DFT results

Measurements on BaNbO3 (Pm-3m) find a = 4.085 Å (perovskite, first of two samples, powder diffraction). According to r2SCAN meta-GGA, cubic BaNbO₃ has a cell length a of 4.099 Å, a density of 6.707 g/cm^3, a mean distance to the closest neighbouring atom of 2.219 Å and an average bond length from Nb to its 6 closest atoms of 2.050 Å.

According to r2SCAN meta-GGA, BaAg2 [P6/mmm] has a cell length a of 4.868 Å, a cell parameter along the c axis of 4.336 Å, a density of 6.587 g/cm^3, a mean distance to the closest neighbouring atom of 3.057 Å and an average bond length from Ba to its 12 closest atoms of 3.550 Å.

According to r2SCAN meta-GGA, Hf₂HgN [P6₃/mmc] has a cell length a of 3.273 Å, a cell parameter along the c axis of 14.28 Å, a density of 14.33 g/cm^3, a mean distance to the closest neighbouring atom of 2.437 Å and an average bond length from Hg to its 12 closest atoms of 3.152 Å.

According to r²SCAN+rVV10, an atomically thin sheet of GeSb₂Se₄ (two layers, parallel, Se over Ge) has a cell length a of 3.972 Å, a mean distance to the closest neighbouring atom of 2.764 Å, a thickness between the outermost atoms of 24.00 Å and an interlayer separation d (center to center) of 13.54 Å.

At the r²SCAN+D3(BJ) level, Ta₂S [P4/nmm] shows a cell length a of 3.302 Å, a cell parameter along the c axis of 9.195 Å, a density of 13.05 g/cm^3, a mean distance to the closest neighbouring atom of 2.578 Å and an average bond length from Ta to its 4 closest atoms of 2.652 Å.

According to r2SCAN meta-GGA, Ag₄SbBi [F-43m] has a cell length a of 7.987 Å, a density of 9.935 g/cm^3, a mean distance to the closest neighbouring atom of 2.986 Å and an average bond length from Sb to its 16 closest atoms of 3.348 Å.

According to GGA-PBEsol, VMoMnGe [F-43m] (remark: not the ground state) has a cell length a of 5.936 Å, a density of 8.716 g/cm^3, a mean distance to the closest neighbouring atom of 2.570 Å and an average bond length from V to its 8 closest atoms of 2.570 Å.

At the r2SCAN meta-GGA level, Nb₅Cu [Cmmm] shows a cell length a of 4.524 Å, a b-axis length of 13.37 Å, a cell parameter along the c axis of 3.372 Å, a density of 8.602 g/cm^3, a mean distance to the closest neighbouring atom of 2.761 Å and an average bond length from Cu to its 14 closest atoms of 2.976 Å.

According to r²SCAN+D3(BJ), a sheet of TaS2 (two layers, parallel, S over S) has a cell length a of 3.325 Å, a mean distance to the closest neighbouring atom of 2.468 Å, a thickness between the outermost atoms of 9.742 Å and an interlayer separation d (center to center) of 6.636 Å.

According to GGA-PBEsol, Nb₂Fe₃Pt₃ [Pmmm] has a cell length a of 3.831 Å, a b-axis length of 3.848 Å, a cell parameter along the c axis of 7.448 Å, a density of 14.19 g/cm^3, a mean distance to the closest neighbouring atom of 2.619 Å and an average bond length from Nb to its 12 closest atoms of 2.690 Å.

In experiments on Ti2Cu3 (P4/nmm), a = 3.14 Å (Ti2Cu3 type). At the GGA-PBEsol level, Ti₂Cu₃ [P4/nmm] shows a cell length a of 3.112 Å, a cell parameter along the c axis of 13.80 Å, a density of 7.115 g/cm^3, a mean distance to the closest neighbouring atom of 2.562 Å and an average bond length from Ti to its 10 closest atoms of 2.668 Å.

At the r2SCAN meta-GGA level, SrAuSn2 [Cmcm] shows a cell length a of 4.708 Å, a b-axis length of 20.29 Å, a cell parameter along the c axis of 4.637 Å, a density of 7.827 g/cm^3, a mean distance to the closest neighbouring atom of 2.930 Å and an average bond length from Sn to its 3 closest atoms of 2.799 Å.